Simulation summary

PBEsol run on ordered KTa0.5Nb0.5O3 [No. 123], applied [001]–[100] shear of +3.6% finished: nearest-neighbor distance averaged over all atoms = 2.147 angstrom, shortest O–neighbor distance in the first coordination shell = 1.992 angstrom, d_max from O to its first coordination shell = 1.997 angstrom
PBE run on ordered PbTe0.5S0.5 [No. 123], applied [110]–[001] shear of +3.6% finished: nearest-neighbor distance averaged over all atoms = 3.160 angstrom, shortest S–neighbor distance in the first coordination shell = 3.160 angstrom, d_max from S to its first coordination shell = 3.161 angstrom
PBEsol run on intermetallic LiRuIn2 [No. 225], under biaxial strain of +4.5% in the (110) plane, other dimensions fixed finished: nearest-neighbor distance averaged over all atoms = 2.823 angstrom, shortest Li–neighbor distance in the first coordination shell = 2.822 angstrom, d_max from Li to its first coordination shell = 2.911 angstrom
PBE run on SnSi5C6 [No. 156], +2% uniaxial deformation along [0001], cell otherwise fixed finished: nearest-neighbor distance averaged over all atoms = 1.932 angstrom, shortest Sn–neighbor distance in the first coordination shell = 2.073 angstrom, d_max from Sn to its first coordination shell = 2.260 angstrom
r2SCAN run on Ru2Co2NiSi10 (ruthenium cobalt nickel silicide) [No. 160], under biaxial strain of +3% in the (0001) plane, other dimensions fixed finished: nearest-neighbor distance averaged over all atoms = 2.370 angstrom, shortest Si–neighbor distance in the first coordination shell = 2.280 angstrom, d_max from Si to its first coordination shell = 2.765 angstrom
PBEsol run on δ-molybdenum mononitride [No. 186], +3.6% uniaxial deformation along [0001], cell otherwise fixed finished: nearest-neighbor distance averaged over all atoms = 2.153 angstrom, shortest N–neighbor distance in the first coordination shell = 2.131 angstrom, d_max from N to its first coordination shell = 2.261 angstrom
r2SCAN run on CoTiF6 (cobalt titanium fluoride) [No. 225], same cell size and shape as CoZrF6 finished: nearest-neighbor distance averaged over all atoms = 1.935 angstrom, average distance from the Ti site to its 6 nearest neighbors = 1.910 angstrom
PBE run on Re2MoO9 (rhenium molybdenum oxide) [No. 123], under biaxial strain of +2.4% in the (001) plane, other dimensions fixed finished: nearest-neighbor distance averaged over all atoms = 1.915 angstrom, shortest Re–neighbor distance in the first coordination shell = 1.869 angstrom, d_max from Re to its first coordination shell = 1.945 angstrom
PBEsol run on HfZr2CN2 [No. 44], applied [010]–[100] shear of +1.8% finished: nearest-neighbor distance averaged over all atoms = 2.274 angstrom, shortest Hf–neighbor distance in the first coordination shell = 2.257 angstrom, d_max from Hf to its first coordination shell = 2.284 angstrom
PBEsol run on intermetallic Hf3AuZn2 [No. 164], +3% uniaxial deformation along [0001], cell otherwise fixed finished: nearest-neighbor distance averaged over all atoms = 2.863 angstrom, shortest Au–neighbor distance in the first coordination shell = 2.877 angstrom, d_max from Au to its first coordination shell = 2.948 angstrom
r2SCAN run on Al5InTe3Se3, 2D form, +4% equibiaxial in-plane strain finished: nearest-neighbor distance averaged over all atoms = 2.573 angstrom, vertical distance between the top and bottom atoms = 5.056 angstrom, shortest Te–neighbor distance in the first coordination shell = 2.687 angstrom, d_max from Te to its first coordination shell = 2.734 angstrom
r2SCAN run on B1 sodium fluoride, under biaxial strain of +2% in the (001) plane, other dimensions fixed finished: nearest-neighbor distance averaged over all atoms = 2.286 angstrom, shortest Na–neighbor distance in the first coordination shell = 2.286 angstrom, d_max from Na to its first coordination shell = 2.331 angstrom
PBE run on intermetallic RhCo3 [No. 65], under biaxial strain of +1.6% in the (010) plane, other dimensions fixed finished: nearest-neighbor distance averaged over all atoms = 2.577 angstrom, shortest Co–neighbor distance in the first coordination shell = 2.577 angstrom, d_max from Co to its first coordination shell = 2.627 angstrom
PBE run on hexagonal cesium magnesium trichloride, under biaxial strain of +1% in the (0001) plane, other dimensions fixed finished: nearest-neighbor distance averaged over all atoms = 2.770 angstrom, shortest Mg–neighbor distance in the first coordination shell = 2.521 angstrom, d_max from Mg to its first coordination shell = 2.521 angstrom
PBEsol run on InAlO3 (indium aluminum oxide) [No. 155], under biaxial strain of +2% in the (10-10) plane, other dimensions fixed finished: nearest-neighbor distance averaged over all atoms = 1.991 angstrom, shortest In–neighbor distance in the first coordination shell = 2.092 angstrom, d_max from In to its first coordination shell = 2.326 angstrom
PBE run on ordered Zr0.5Ti0.5NbN2 [No. 12], +2% uniaxial deformation along [100], cell otherwise fixed finished: nearest-neighbor distance averaged over all atoms = 2.184 angstrom, shortest Ti–neighbor distance in the first coordination shell = 2.158 angstrom, d_max from Ti to its first coordination shell = 2.233 angstrom
PBEsol run on intermetallic Ni3Ga4 [No. 12], applied [010]–[100] shear of +1.5% finished: nearest-neighbor distance averaged over all atoms = 2.396 angstrom, shortest Ga–neighbor distance in the first coordination shell = 2.388 angstrom, d_max from Ga to its first coordination shell = 2.528 angstrom
PBEsol run on tetragonal PbTiO3 [P4mm], +1.5% biaxial strain in the (100) plane, other dimensions held finished: nearest-neighbor distance averaged over all atoms = 1.996 angstrom, shortest Ti–neighbor distance in the first coordination shell = 1.760 angstrom, d_max from Ti to its first coordination shell = 2.001 angstrom
PBE+D3(BJ) run on SnPtS4 (tin platinum sulfide) [No. 12], same cell size and shape as SnPtSe4 finished: nearest-neighbor distance averaged over all atoms = 2.467 angstrom, average distance from the S site to its 3 nearest neighbors = 2.544 angstrom
PBE run on ordered Ta0.5Nb0.5N [No. 187], +3.6% uniaxial deformation along [1-100], cell otherwise fixed finished: nearest-neighbor distance averaged over all atoms = 2.247 angstrom, shortest N–neighbor distance in the first coordination shell = 2.244 angstrom, d_max from N to its first coordination shell = 2.288 angstrom
PBEsol run on TiTaC2 (titanium tantalum carbide) [No. 166], +1.6% uniaxial deformation along [1-100], cell otherwise fixed finished: nearest-neighbor distance averaged over all atoms = 2.187 angstrom, shortest Ta–neighbor distance in the first coordination shell = 2.197 angstrom, d_max from Ta to its first coordination shell = 2.236 angstrom
PBEsol run on ordered TiTa0.5Nb0.5Si4 [No. 8], +1% uniaxial deformation along [001], cell otherwise fixed finished: nearest-neighbor distance averaged over all atoms = 2.505 angstrom, shortest Si–neighbor distance in the first coordination shell = 2.414 angstrom, d_max from Si to its first coordination shell = 2.800 angstrom
PBEsol run on Li3SbO4 [I4/mmm], +2.4% biaxial strain in the (001) plane, other dimensions held finished: nearest-neighbor distance averaged over all atoms = 2.043 angstrom, shortest Sb–neighbor distance in the first coordination shell = 1.910 angstrom, d_max from Sb to its first coordination shell = 2.118 angstrom
PBEsol run on GeSc2Te4, 2D form finished: nearest-neighbor distance averaged over all atoms = 2.828 angstrom, vertical distance between the top and bottom atoms = 10.69 angstrom, cell length a = 4.030 angstrom, average distance from the Sc site to its 6 nearest neighbors = 2.902 angstrom
PBE run on WCrSb2 (tungsten chromium antimonide) [No. 187], same cell size and shape as WMoSb2 finished: nearest-neighbor distance averaged over all atoms = 2.743 angstrom, average distance from the Cr site to its 6 nearest neighbors = 2.739 angstrom
PBE run on GeTiO4 [No. 113], under biaxial strain of +1.6% in the (001) plane, other dimensions fixed finished: nearest-neighbor distance averaged over all atoms = 1.930 angstrom, shortest O–neighbor distance in the first coordination shell = 1.916 angstrom, d_max from O to its first coordination shell = 2.025 angstrom
PBE run on intermetallic Nb3W4 [No. 8], applied [010]–[001] shear of +4.5% finished: nearest-neighbor distance averaged over all atoms = 2.752 angstrom, shortest Nb–neighbor distance in the first coordination shell = 2.750 angstrom, d_max from Nb to its first coordination shell = 3.298 angstrom
r2SCAN run on Hf3SnO8 (hafnium tin oxide) [No. 71], same cell size and shape as Ti3SnO8 finished: nearest-neighbor distance averaged over all atoms = 1.974 angstrom, average distance from the Hf site to its 6 nearest neighbors = 1.995 angstrom
PBE run on MgCdZn4O6 (magnesium cadmium zinc oxide) [No. 8], -2.4% uniaxial deformation along [010], cell otherwise fixed finished: nearest-neighbor distance averaged over all atoms = 1.995 angstrom, shortest Mg–neighbor distance in the first coordination shell = 1.934 angstrom, d_max from Mg to its first coordination shell = 1.995 angstrom
r2SCAN run on NaZn3Al [P6/mmm], on the lattice of NaPt3Al finished: nearest-neighbor distance averaged over all atoms = 2.629 angstrom, average distance from the Zn site to its 2 nearest neighbors = 2.544 angstrom
PBEsol run on WTaSe2Te2, 2D form finished: nearest-neighbor distance averaged over all atoms = 2.627 angstrom, vertical distance between the top and bottom atoms = 4.013 angstrom, cell length a = 3.291 angstrom, lattice constant b = 6.228 angstrom, average distance from the Ta site to its 8 nearest neighbors = 2.747 angstrom
PBEsol run on Ge5Si3 [P3m1], -3.6% uniaxial strain along [0001], other dimensions held finished: nearest-neighbor distance averaged over all atoms = 2.369 angstrom, shortest Ge–neighbor distance in the first coordination shell = 2.347 angstrom, d_max from Ge to its first coordination shell = 2.421 angstrom